Simulation summary

- the insertion of SnH(SiH3) into H3Si-PH2: OrbMol (a learned potential, on PBE0 structures) binding energy of the complex 77.34 kJ/mol, insertion barrier 39.86 kJ/mol, reaction energy -106.25 kJ/mol
- Si-doped W Σ3(112) GB (substitution at the compact site): PET-MAD (a learned potential) segregation energy per defect -0.671 eV, boundary energy -0.142 J/m², excess volume 1.11 Å
- O-doped Ir Σ3(112) grain boundary (interstitial site 1): LDA (CP2K, unrelaxed, basis: double-ζ polarised) specific resistance 0.4862 fΩ m²
- Cu Σ9(221) grain boundary co-doped with C (interstitial sites 1 and 3 + open substitutional site) and S (compressed substitutional site): r2SCAN (CP2K, on a learned potential's structure) specific resistance 2.037 fΩ m²